Relaxed structures from a DFT study of interstitial B at the coincidence interface of Si-terminated NiSi2(111) with N-terminated TiN(111)

They can include metastable forms and reference structures, such as a clean host or a free molecule. Learned potentials proposed many of the starting structures, and made any amorphous part.

A periodic cell (BN48Ni36Si72Ti36), relaxed in r2SCAN with the first 45 atoms held:
193
Lattice="9.52 3.2978 0 -7.616 6.5957 0 -0.0159 -0.3525 24.9285" pbc="T T T"
Ti 0.306 1.656 19.233
Ti 2.287 3.661 19.218
Ti -0.454 4.377 19.205
Ti -3.348 4.911 19.335
Ti -6.318 5.461 19.349
Ti 3.211 0.944 19.36
Ti -2.504 2.222 19.355
Ti 8.033 2.756 19.421
Ti 5.094 3.204 19.421
Ti 4.212 5.913 19.357
Ti 1.45 6.527 19.365
Ti -1.447 7.036 19.392
N 1.895 2.041 20.399
N -0.888 2.814 20.391
N 1.159 4.834 20.39
N 4.813 1.485 20.456
N 6.697 3.858 20.46
N -1.688 5.34 20.525
N 0.177 7.631 20.457
N 0.099 0.089 20.561
N -3.789 3.319 20.61
N 3.753 4.257 20.557
N -4.71 5.871 20.609
N 3.059 7.093 20.62
Si -4.98 4.329 21.495
Si 1.004 1.163 21.707
Si -1.187 4.036 21.697
Si 2.369 4.491 21.696
Si 6.536 4.207 22.139
Si 0.58 7.601 22.135
Si -3.011 7.752 22.138
Ni -3.132 3.182 22.677
Ni -4.908 6.486 22.681
Ni 2.627 6.594 22.68
Ni 0.74 3.223 22.897
Ni 8.427 3.162 22.915
Ni 4.562 3.312 22.918
Ni -1.251 6.493 22.939
Si -1.142 2.089 23.432
Si 2.664 2.154 23.442
Si 0.696 5.419 23.445
Si 6.453 2.124 23.494
Si -3.08 5.336 23.52
Si 4.481 5.473 23.521
Si 2.723 8.744 23.526
Si -3.087 3.561 0.056
Si -4.929 6.842 0.061
Si 2.665 6.91 0.06
Si 0.758 3.568 0.18
Si 4.533 3.621 0.197
Si 8.421 3.577 0.193
Si -1.177 6.823 0.21
Ni 2.67 2.424 0.911
Ni -1.187 2.486 0.903
Ni 6.462 2.477 0.904
Ni 0.786 5.796 0.902
Ni -3.08 5.727 0.963
Ni 4.544 5.815 0.957
Ni 2.695 9.072 0.961
Si 2.657 4.655 1.649
Si 0.742 1.384 1.671
Si -4.967 4.677 1.742
Si -1.138 4.674 1.661
Si 6.45 4.683 1.677
Si -3.052 7.944 1.686
Si 0.764 7.978 1.674
Si -1.164 2.475 3.236
Si 2.659 2.45 3.243
Si 0.759 5.766 3.227
Si 6.459 2.472 3.25
Si -3.083 5.754 3.271
Si 4.564 5.795 3.263
Si 2.652 9.07 3.268
Ni 0.729 1.383 3.998
Ni -1.143 4.674 3.978
Ni 2.668 4.651 3.957
Ni 6.468 4.677 4.007
Ni -3.055 7.949 4.02
Ni 0.739 7.954 4
Ni -4.985 4.686 4.075
Si -3.048 3.577 4.778
Si 0.748 3.57 4.768
Si 4.583 3.574 4.773
Si 8.361 3.57 4.79
Si -1.157 6.837 4.811
Si 2.639 6.844 4.783
Si -5.004 6.9 4.83
Si 2.68 4.654 6.299
Si 0.719 7.917 6.341
Si 0.632 1.43 6.448
Si -1.156 4.605 6.385
Si -5.026 4.714 6.384
Si 6.538 4.721 6.422
Si -3.077 7.97 6.358
Ni -3.126 3.644 7.026
Ni 0.8 3.627 7.021
Ni 4.593 3.57 7.046
Ni 8.338 3.467 7.053
Ni -1.185 6.829 7.116
Ni 2.625 6.818 7.074
Ni -5.025 6.936 7.131
Si 4.543 5.741 7.849
Si 6.433 2.448 7.889
Si 2.673 2.563 7.927
Si -3.122 5.831 7.888
Si 0.712 5.75 7.924
Si 2.619 9.012 7.875
Ni -1.139 2.436 8.312
Si -3.024 3.615 9.261
Si 0.71 3.589 9.341
Si 8.313 3.502 9.392
Si 4.591 3.587 9.478
Si 2.537 6.691 9.481
Si -1.23 6.888 9.495
Si -5.145 7.073 9.505
Ni 6.453 2.428 10.143
Ni 4.644 5.752 10.125
Ni 0.45 1.508 10.192
Ni 2.686 2.689 10.224
Ni 0.56 5.701 10.201
Ni -3.186 5.943 10.201
Ni 2.55 8.895 10.15
Si -4.949 4.638 10.442
Si -1.437 2.566 10.708
Si 4.566 1.566 11.239
Si -1.355 4.918 11.217
Si 0.516 7.797 11.229
Si 6.469 4.264 11.412
Si 2.303 3.772 12.194
B -3.44 5.683 12.203
Si 0.419 1.593 12.316
Si -6.251 5.423 12.283
Si 4.298 6.011 12.275
N -2.096 5.325 12.842
N 4.772 1.592 13.035
N 0.194 7.665 13.003
N 0.294 -0.014 13.133
N 1.906 2.217 13.142
N 6.695 3.837 13.12
N 3.758 4.449 13.061
N 1.136 4.786 13.134
N -4.651 5.898 13.06
N 3.086 7.141 13.1
N -0.771 2.553 13.229
N -3.855 3.152 13.269
Ti 6.429 2.092 14.165
Ti -2.169 3.692 14.244
Ti -0.179 5.995 14.165
Ti 3.629 2.642 14.348
Ti -3.045 6.583 14.345
Ti -1.27 0.981 14.364
Ti 0.676 3.286 14.428
Ti 5.475 4.813 14.406
Ti 2.569 5.464 14.438
Ti 1.614 8.174 14.37
Ti 1.746 0.537 14.512
Ti -4.945 4.322 14.53
N -0.586 4.357 15.518
N -1.466 7.078 15.506
N 3.323 1.03 15.616
N 0.402 1.568 15.608
N -2.474 2.105 15.578
N 7.996 2.666 15.571
N 5.167 3.186 15.584
N 2.32 3.784 15.595
N -3.356 4.87 15.58
N -6.262 5.448 15.623
N 4.193 5.965 15.647
N 1.317 6.559 15.566
Ti 4.853 1.564 16.834
Ti 2.023 2.132 16.828
Ti -0.875 2.661 16.8
Ti -3.731 3.21 16.848
Ti 1.02 4.915 16.791
Ti -1.821 5.415 16.773
Ti 0.087 7.636 16.814
Ti 0.109 -0.084 16.851
Ti 6.729 3.761 16.854
Ti 3.892 4.354 16.86
Ti -4.634 5.968 16.853
Ti 2.942 7.114 16.863
N 0.717 3.235 17.984
N -2.133 3.801 18.039
N 1.665 0.471 18.06
N -1.238 1.036 18.071
N 6.435 2.126 18.142
N 3.61 2.63 18.079
N -4.989 4.329 18.1
N 5.471 4.854 18.11
N 2.634 5.429 18.057
N -0.206 6.022 18.058
N -3.048 6.523 18.095
N 1.651 8.196 18.107

A periodic cell (BN48Ni36Si72Ti36), relaxed in r2SCAN with the first 45 atoms held:
193
Lattice="9.52 3.2978 0 -7.616 6.5957 0 -0.0159 -0.3525 24.9285" pbc="T T T"
Ti 0.306 1.656 19.233
Ti 2.287 3.661 19.218
Ti -0.454 4.377 19.205
Ti -3.348 4.911 19.335
Ti -6.318 5.461 19.349
Ti 3.211 0.944 19.36
Ti -2.504 2.222 19.355
Ti 8.033 2.756 19.421
Ti 5.094 3.204 19.421
Ti 4.212 5.913 19.357
Ti 1.45 6.527 19.365
Ti -1.447 7.036 19.392
N 1.895 2.041 20.399
N -0.888 2.814 20.391
N 1.159 4.834 20.39
N 4.813 1.485 20.456
N 6.697 3.858 20.46
N -1.688 5.34 20.525
N 0.177 7.631 20.457
N 0.099 0.089 20.561
N -3.789 3.319 20.61
N 3.753 4.257 20.557
N -4.71 5.871 20.609
N 3.059 7.093 20.62
Si -4.98 4.329 21.495
Si 1.004 1.163 21.707
Si -1.187 4.036 21.697
Si 2.369 4.491 21.696
Si 6.536 4.207 22.139
Si 0.58 7.601 22.135
Si -3.011 7.752 22.138
Ni -3.132 3.182 22.677
Ni -4.908 6.486 22.681
Ni 2.627 6.594 22.68
Ni 0.74 3.223 22.897
Ni 8.427 3.162 22.915
Ni 4.562 3.312 22.918
Ni -1.251 6.493 22.939
Si -1.142 2.089 23.432
Si 2.664 2.154 23.442
Si 0.696 5.419 23.445
Si 6.453 2.124 23.494
Si -3.08 5.336 23.52
Si 4.481 5.473 23.521
Si 2.723 8.744 23.526
Si -3.103 3.566 0.056
Si -4.942 6.847 0.06
Si 2.649 6.915 0.058
Si 0.74 3.574 0.179
Si 4.516 3.627 0.196
Si 8.404 3.582 0.193
Si -1.195 6.829 0.211
Ni 2.652 2.431 0.908
Ni -1.205 2.491 0.901
Ni 6.443 2.484 0.904
Ni 0.767 5.802 0.901
Ni -3.098 5.732 0.963
Ni 4.523 5.823 0.955
Ni 2.679 9.078 0.96
Si 2.637 4.661 1.647
Si 0.723 1.39 1.667
Si -4.987 4.684 1.742
Si -1.158 4.679 1.662
Si 6.428 4.691 1.672
Si -3.073 7.95 1.684
Si 0.745 7.984 1.67
Si -1.198 2.485 3.233
Si 2.627 2.46 3.24
Si 6.424 2.484 3.248
Si 0.725 5.777 3.227
Si -3.116 5.763 3.272
Si 4.526 5.807 3.26
Si 2.62 9.08 3.265
Ni 0.696 1.393 3.99
Ni -1.178 4.683 3.979
Ni 2.631 4.66 3.955
Ni 6.427 4.694 3.997
Ni -3.092 7.958 4.016
Ni 0.704 7.967 3.994
Ni -5.02 4.696 4.077
Si -3.085 3.59 4.782
Si 0.711 3.579 4.767
Si 4.546 3.584 4.767
Si 8.32 3.586 4.772
Si -1.195 6.849 4.807
Si -5.042 6.911 4.829
Si 2.601 6.854 4.779
Si 2.63 4.666 6.297
Si 0.67 7.936 6.334
Si 0.584 1.443 6.435
Si -1.206 4.62 6.385
Si -5.079 4.726 6.389
Si 6.478 4.744 6.408
Si -3.127 7.98 6.356
Ni 8.275 3.497 7.026
Ni 0.748 3.636 7.02
Ni 4.545 3.581 7.037
Ni -3.178 3.665 7.035
Ni -1.233 6.848 7.11
Ni 2.57 6.829 7.069
Ni -5.08 6.945 7.13
Si 4.492 5.749 7.843
Si 6.387 2.463 7.89
Si 2.625 2.581 7.923
Si 0.65 5.756 7.922
Si -3.166 5.854 7.903
Si 2.54 9.027 7.857
Ni -1.197 2.46 8.323
Si -3.102 3.628 9.271
Si 0.649 3.607 9.342
Si 8.251 3.552 9.361
Si 4.552 3.597 9.467
Si 2.444 6.69 9.471
Si -1.284 6.906 9.502
Si -5.24 7.093 9.477
Ni 6.419 2.451 10.149
Ni 4.561 5.759 10.113
Ni 2.436 8.9 10.122
Ni 0.391 1.536 10.2
Ni 2.643 2.714 10.219
Ni 0.482 5.711 10.207
Ni -3.241 6.007 10.223
Si -5.051 4.645 10.399
Si -1.482 2.643 10.735
Si 4.543 1.587 11.246
Si 0.473 7.803 11.245
Si 6.468 4.277 11.423
Si -1.448 5.001 11.356
B -4.172 5.73 11.878
Si 2.308 3.765 12.206
Si 3.084 8.689 12.235
Si 0.403 1.601 12.325
Si 4.301 6.005 12.27
N 4.772 1.578 13.028
N 0.199 7.671 13.029
N 1.903 2.212 13.149
N 6.693 3.843 13.127
N 3.772 4.442 13.073
N -1.756 5.328 13.071
N -4.777 5.982 13.104
N 3.073 7.133 13.088
N 0.237 -0.002 13.157
N -0.767 2.554 13.25
N -3.844 3.178 13.248
N 1.163 4.781 13.152
Ti -0.168 5.969 14.138
Ti 6.434 2.09 14.176
Ti -2.151 3.717 14.225
Ti -3.002 6.539 14.256
Ti -1.279 0.984 14.368
Ti 3.635 2.637 14.351
Ti 5.473 4.818 14.409
Ti 2.586 5.466 14.448
Ti 1.618 8.183 14.412
Ti 1.736 0.535 14.515
Ti 0.693 3.274 14.452
Ti -4.949 4.328 14.506
N -0.565 4.352 15.54
N -1.466 7.067 15.487
N 3.333 1.016 15.591
N 0.395 1.569 15.621
N -2.472 2.111 15.584
N 7.991 2.669 15.584
N 5.169 3.184 15.582
N 2.332 3.779 15.602
N -3.354 4.873 15.561
N -6.26 5.447 15.627
N 4.205 5.977 15.644
N 1.335 6.555 15.583
Ti 4.848 1.563 16.829
Ti 2.025 2.129 16.833
Ti -0.874 2.655 16.813
Ti -3.726 3.212 16.843
Ti 1.041 4.916 16.808
Ti -1.818 5.421 16.756
Ti -4.632 5.967 16.845
Ti 0.094 7.632 16.82
Ti 0.107 -0.082 16.856
Ti 6.731 3.756 16.858
Ti 3.897 4.349 16.857
Ti 2.955 7.116 16.87
N 0.719 3.235 17.986
N -2.132 3.804 18.037
N 1.668 0.469 18.06
N -1.241 1.034 18.077
N 6.433 2.122 18.14
N 3.613 2.629 18.079
N -4.98 4.333 18.103
N 5.473 4.856 18.11
N 2.643 5.43 18.062
N -0.204 6.021 18.06
N -3.048 6.522 18.09
N 1.654 8.194 18.109

A slab (BN48Ni36Si72Ti36), relaxed in r2SCAN with the first 45 atoms held:
193
Lattice="9.52 3.2978 0 -7.616 6.5957 0 0 0 37.05" pbc="T T F"
Ti 0.306 1.656 12.431
Ti 2.287 3.661 12.417
Ti -0.454 4.377 12.404
Ti -3.348 4.911 12.533
Ti 3.202 8.759 12.548
Ti -2.504 2.222 12.554
Ti 5.094 3.204 12.62
Ti 4.212 5.913 12.556
Ti 1.45 6.527 12.563
Ti -1.447 7.036 12.591
Ti -4.405 7.54 12.559
Ti 0.417 9.352 12.62
N 1.895 2.041 13.598
N -0.888 2.814 13.59
N 1.159 4.834 13.589
N 6.697 3.858 13.659
N -1.688 5.34 13.724
N 0.177 7.631 13.656
N -2.803 8.081 13.655
N 0.099 0.089 13.759
N -3.789 3.319 13.809
N 3.753 4.257 13.755
N -4.71 5.871 13.808
N 3.059 7.093 13.819
Si -4.98 4.329 14.694
Si 1.004 1.163 14.906
Si -1.187 4.036 14.895
Si 2.369 4.491 14.895
Si 6.536 4.207 15.338
Si 0.58 7.601 15.334
Si -3.011 7.752 15.336
Ni -3.132 3.182 15.876
Ni -4.908 6.486 15.88
Ni 2.627 6.594 15.879
Ni 0.74 3.223 16.095
Ni 8.427 3.162 16.114
Ni 4.562 3.312 16.117
Ni -1.251 6.493 16.138
Si -1.142 2.089 16.631
Si 2.664 2.154 16.641
Si 0.696 5.419 16.644
Si -3.08 5.336 16.718
Si 4.481 5.473 16.72
Si -1.163 8.72 16.693
Si 2.723 8.744 16.725
B 5.173 3.224 6.139
N 4.901 1.803 6.448
N 4.076 4.17 6.446
N -0.903 2.656 6.482
N 6.537 3.701 6.46
N 1.076 4.867 6.481
N -1.817 5.468 6.491
N -4.654 6.004 6.495
N 2.97 7.047 6.499
N 1.953 9.814 6.496
N 2.006 2.124 6.553
N 5.792 6.516 6.566
N 0.081 7.64 6.576
Ti 2.675 5.38 7.249
Ti 0.683 3.212 7.323
Ti -2.124 3.822 7.344
Ti 8.288 4.305 7.265
Ti -0.197 5.953 7.348
Ti -3.075 6.594 7.252
Ti -5.985 7.062 7.347
Ti -4.979 4.369 7.357
Ti 1.706 8.138 7.36
Ti 3.456 2.629 7.575
Ti 5.513 5.007 7.578
Ti -1.079 8.64 7.604
N 0.365 1.563 8.791
N 2.324 3.778 8.806
N -0.544 4.337 8.789
N -3.396 4.903 8.832
N -6.261 5.428 8.832
N 7.052 5.421 8.832
N 4.214 5.966 8.849
N 1.39 6.523 8.819
N -1.492 7.082 8.845
N -4.339 7.611 8.826
N 0.392 9.288 8.851
N 5.164 3.214 8.957
Ti 1.96 2.101 10.026
Ti -0.886 2.677 9.986
Ti 1.065 4.876 9.979
Ti -1.817 5.446 10.007
Ti -4.66 5.984 10.033
Ti 2.965 7.08 10.041
Ti 1.978 9.818 10.02
Ti -3.729 3.263 10.075
Ti 6.724 3.784 10.127
Ti 3.906 4.321 10.077
Ti 0.136 7.622 10.098
Ti -2.763 8.162 10.117
N 0.712 3.233 11.18
N -2.132 3.803 11.239
N 3.58 2.622 11.282
N -4.994 4.338 11.297
N 8.294 4.346 11.275
N 5.466 4.875 11.316
N 2.639 5.426 11.254
N -0.187 6.009 11.259
N -3.069 6.514 11.295
N -5.963 7.058 11.251
N 1.681 8.195 11.302
N -1.174 8.722 11.357
Si -3.105 3.209 18.187
Si -4.941 6.486 18.19
Si 2.651 6.562 18.19
Si 0.741 3.217 18.309
Si 8.412 3.23 18.323
Si 4.516 3.269 18.324
Si -1.185 6.473 18.339
Ni -1.204 2.139 19.041
Ni 2.653 2.07 19.034
Ni 0.774 5.445 19.035
Ni -1.165 8.727 19.019
Ni -3.085 5.377 19.092
Ni 4.521 5.464 19.087
Ni 2.686 8.726 19.102
Si 0.728 1.039 19.814
Si -1.147 4.325 19.809
Si 2.64 4.298 19.787
Si 6.431 4.334 19.806
Si -3.061 7.598 19.806
Si 0.749 7.631 19.799
Si -4.972 4.326 19.869
Si -1.179 2.134 21.38
Si 2.648 2.095 21.369
Si -3.076 5.407 21.402
Si 0.752 5.418 21.363
Si 4.545 5.444 21.392
Si -1.167 8.729 21.363
Si 2.648 8.727 21.409
Ni -1.141 4.333 22.14
Ni 2.65 4.285 22.103
Ni 6.439 4.332 22.136
Ni -3.051 7.613 22.13
Ni 0.719 7.618 22.122
Ni 0.719 1.044 22.154
Ni -4.975 4.335 22.201
Si -3.042 3.226 22.934
Si 4.569 3.22 22.926
Si 8.337 3.231 22.914
Si 2.626 6.497 22.866
Si -4.989 6.559 22.936
Si 0.734 3.225 22.963
Si -1.17 6.501 22.959
Si 2.662 4.291 24.451
Si -4.975 4.354 24.5
Si 6.52 4.364 24.542
Si -3.061 7.628 24.474
Si 0.705 7.583 24.456
Si 0.642 1.089 24.588
Si -1.146 4.267 24.559
Ni 2.615 6.478 25.127
Ni 8.323 3.135 25.177
Ni 4.578 3.218 25.218
Ni -3.079 3.265 25.204
Ni -4.97 6.591 25.218
Ni 0.798 3.281 25.266
Ni -1.193 6.507 25.271
Si 4.544 5.436 25.924
Si 2.65 8.689 25.863
Si 2.661 2.165 26.079
Si -3.112 5.437 26.066
Si 0.719 5.445 26.064
Si -1.179 8.717 26.06
Ni -1.126 2.057 26.563
Si -3.034 3.224 27.518
Si 8.344 3.175 27.515
Si 2.573 6.465 27.497
Si 0.665 3.208 27.621
Si 4.512 3.263 27.58
Si -5.042 6.611 27.605
Si -1.222 6.583 27.641
Ni 2.662 8.59 28.047
Ni 4.524 5.501 28.125
Ni 2.669 2.224 28.407
Ni -3.138 5.442 28.354
Ni 0.668 5.446 28.376
Ni -1.206 8.791 28.374
Ni 0.503 1.066 28.584
Si -1.35 2.139 29.007
Si -3.1 7.642 29.103
Si 0.77 7.727 29.136
Si -1.24 4.497 29.177
Si 2.651 4.457 29.16
Si 4.496 7.639 29.238
Si 6.108 4.313 29.373
Si 2.581 9.069 30.272
Si 1.63 1.55 30.455
Si 4.347 5.488 30.543

A slab (BN48Ni36Si72Ti36), relaxed in r2SCAN with the first 45 atoms held:
193
Lattice="9.52 3.2978 0 -7.616 6.5957 0 0 0 37.05" pbc="T T F"
Ti 0.306 1.656 12.431
Ti 2.287 3.661 12.417
Ti -0.454 4.377 12.404
Ti -3.348 4.911 12.533
Ti 3.202 8.759 12.548
Ti -2.504 2.222 12.554
Ti 5.094 3.204 12.62
Ti 4.212 5.913 12.556
Ti 1.45 6.527 12.563
Ti -1.447 7.036 12.591
Ti -4.405 7.54 12.559
Ti 0.417 9.352 12.62
N 1.895 2.041 13.598
N -0.888 2.814 13.59
N 1.159 4.834 13.589
N 6.697 3.858 13.659
N -1.688 5.34 13.724
N 0.177 7.631 13.656
N -2.803 8.081 13.655
N 0.099 0.089 13.759
N -3.789 3.319 13.809
N 3.753 4.257 13.755
N -4.71 5.871 13.808
N 3.059 7.093 13.819
Si -4.98 4.329 14.694
Si 1.004 1.163 14.906
Si -1.187 4.036 14.895
Si 2.369 4.491 14.895
Si 6.536 4.207 15.338
Si 0.58 7.601 15.334
Si -3.011 7.752 15.336
Ni -3.132 3.182 15.876
Ni -4.908 6.486 15.88
Ni 2.627 6.594 15.879
Ni 0.74 3.223 16.095
Ni 8.427 3.162 16.114
Ni 4.562 3.312 16.117
Ni -1.251 6.493 16.138
Si -1.142 2.089 16.631
Si 2.664 2.154 16.641
Si 0.696 5.419 16.644
Si -3.08 5.336 16.718
Si 4.481 5.473 16.72
Si -1.163 8.72 16.693
Si 2.723 8.744 16.725
N 1.996 2.124 6.501
N -0.874 2.677 6.5
N -3.728 3.228 6.519
N 6.744 3.774 6.528
N 3.9 4.327 6.516
N 1.041 4.886 6.5
N -1.82 5.434 6.512
N -4.672 5.974 6.518
N 2.943 7.082 6.52
N 0.085 7.636 6.527
N -2.762 8.175 6.526
N 1.985 9.821 6.516
Ti -1.184 1.028 7.331
Ti 3.578 2.681 7.33
Ti 0.72 3.23 7.297
Ti -2.134 3.782 7.318
Ti -4.992 4.329 7.335
Ti 5.485 4.878 7.342
Ti 2.626 5.426 7.322
Ti -0.233 5.98 7.326
Ti -3.09 6.533 7.337
Ti -5.947 7.077 7.322
Ti 1.67 8.173 7.342
Ti -1.184 8.726 7.362
N 0.393 1.575 8.839
N 2.318 3.772 8.839
N -0.547 4.34 8.835
N 5.162 3.218 8.886
N -3.403 4.881 8.879
N -6.265 5.429 8.883
N 7.048 5.429 8.867
N 4.211 5.973 8.883
N 1.366 6.543 8.866
N -1.489 7.083 8.881
N -4.349 7.61 8.866
N 0.394 9.285 8.886
Ti 1.992 2.112 9.978
Ti -0.881 2.685 9.974
Ti 3.898 4.327 10.013
Ti 1.054 4.89 9.973
Ti -1.818 5.434 9.998
Ti -4.673 5.966 10.036
Ti -7.534 6.525 10.014
Ti 5.786 6.53 10.035
Ti 2.951 7.086 10.043
Ti 6.732 3.783 10.066
Ti 0.102 7.642 10.062
Ti -2.767 8.159 10.06
N 0.719 3.228 11.178
N -2.138 3.797 11.239
N 2.64 5.42 11.249
N -5.958 7.066 11.249
N 3.586 2.629 11.268
N -4.992 4.328 11.297
N 8.289 4.347 11.269
N 5.463 4.866 11.301
N -0.192 6.013 11.259
N -3.068 6.52 11.29
N 1.669 8.198 11.3
N -1.184 8.73 11.346
Si -3.106 3.208 18.186
Si -4.941 6.488 18.188
Si 2.648 6.558 18.19
Si 0.742 3.217 18.309
Si 8.412 3.225 18.322
Si 4.519 3.266 18.325
Si -1.187 6.472 18.34
Ni -1.202 2.135 19.03
Ni 2.656 2.072 19.034
Ni 0.77 5.441 19.041
Ni -1.162 8.725 19.026
Ni -3.089 5.377 19.092
Ni 4.519 5.461 19.078
Ni 2.688 8.723 19.097
Si 0.729 1.038 19.805
Si -1.153 4.319 19.805
Si 2.641 4.3 19.791
Si 6.431 4.337 19.8
Si -3.06 7.597 19.808
Si 0.755 7.627 19.803
Si -4.973 4.32 19.868
Si -1.176 2.129 21.368
Si 2.655 2.101 21.369
Si -3.083 5.406 21.402
Si 0.744 5.41 21.371
Si 4.544 5.439 21.383
Si -1.156 8.728 21.372
Si 2.654 8.722 21.403
Ni 0.729 1.043 22.138
Ni -1.161 4.316 22.135
Ni 2.649 4.29 22.107
Ni 6.444 4.342 22.124
Ni -3.045 7.616 22.135
Ni 0.737 7.608 22.128
Ni -4.977 4.32 22.198
Si 0.726 3.228 22.947
Si 4.577 3.232 22.919
Si 8.341 3.234 22.89
Si -4.985 6.546 22.915
Si -1.162 6.488 22.94
Si 2.637 6.492 22.907
Si -3.055 3.222 22.965
Si -4.992 4.345 24.5
Si 2.664 4.301 24.456
Si 6.527 4.389 24.54
Si -3.049 7.626 24.474
Si 0.722 7.575 24.463
Si 0.647 1.095 24.562
Si -1.179 4.247 24.563
Ni 8.329 3.149 25.14
Ni 4.6 3.24 25.203
Ni 0.775 3.29 25.234
Ni -1.177 6.485 25.237
Ni 2.632 6.471 25.197
Ni -4.971 6.572 25.187
Ni -3.136 3.277 25.259
Si 2.64 8.712 25.852
Si 2.66 2.162 25.97
Si -1.151 8.701 26.012
Si 0.726 5.433 26.088
Si 4.54 5.424 26.052
Si -3.106 5.462 26.062
Ni -1.175 2.095 26.534
Si 4.574 3.248 27.528
Si 8.344 3.226 27.484
Si -3.058 3.233 27.589
Si 0.649 3.192 27.587
Si 2.613 6.482 27.575
Si -5.021 6.577 27.579
Si -1.169 6.553 27.603
Ni 2.618 8.644 28.031
Ni 2.679 2.206 28.2
Ni -3.095 5.505 28.345
Ni -1.137 8.74 28.299
Ni 0.705 5.4 28.404
Ni 4.527 5.452 28.353
Ni 0.525 1.085 28.612
Si -1.367 2.112 28.998
Si 2.64 4.325 29.102
Si -5.026 4.434 29.078
Si 0.801 7.722 29.104
Si -1.24 4.49 29.183
Si -3.054 7.742 29.183
Si 6.156 4.128 29.409
B 3.372 2.545 30.239
Si 1.812 1.363 30.35
Si 2.781 8.935 30.361
Si 4.273 4.338 30.903
